Simulation summary

Q: What does PBE give for ordered CdAl0.5In1.5O4 in R-3m, rhombohedral (+1.2% (0001) biaxial strain)?
A: The strain along the (0001) plane normal is -0.944 %.